vanadium oxydifluoride [Cc]
functional: HSE06
sizes of the largest moments within atomic spheres (V): 0.79 μB
sizes of the largest moments within atomic spheres (O): 0.13 μB

NbSeS [R3m]
functional: HSE06
sizes of the largest moments within atomic spheres (Nb): 0.52 μB

FrCrBr3 [C2/m]
functional: HSE06
sizes of the largest moments within atomic spheres (Cr): 3.56 μB

MgNiVO(PO4)2 [Pnma]
functional: HSE06
sizes of the largest moments within atomic spheres (Ni): 1.72 μB
sizes of the largest moments within atomic spheres (V): 0.77 μB

MnFeCrO4 [P4122]
functional: HSE06
sizes of the largest moments within atomic spheres (Fe): 4.02 μB
sizes of the largest moments within atomic spheres (Mn): 4.02 μB
sizes of the largest moments within atomic spheres (Cr): 2.52 μB
sizes of the largest moments within atomic spheres (O): 0.16 μB

K4PtAs2 [R-3m]
functional: HSE06
sizes of the largest moments within atomic spheres (Pt): 0.53 μB
sizes of the largest moments within atomic spheres (As): 0.20 μB

ZnPdF5 [C2/c]
functional: HSE06
sizes of the largest moments within atomic spheres (Pd): 0.59 μB

K6O3F [P21/m]
functional: HSE06
sizes of the largest moments within atomic spheres (O): 0.56 μB

KLiFe2Cl8 [C2/m]
functional: HSE06
sizes of the largest moments within atomic spheres (Fe): 3.94 μB
sizes of the largest moments within atomic spheres (Cl): 0.15 μB

FeAlIrO6 [P-31c]
functional: HSE06
sizes of the largest moments within atomic spheres (Fe): 4.06 μB
sizes of the largest moments within atomic spheres (Ir): 1.13 μB
sizes of the largest moments within atomic spheres (O): 0.11 μB

SrYFe2O6 [Pmn21]
functional: HSE06
sizes of the largest moments within atomic spheres (Fe): 3.75 μB
sizes of the largest moments within atomic spheres (O): 0.12 μB

RaVF6 [C2/m]
functional: HSE06
sizes of the largest moments within atomic spheres (V): 0.78 μB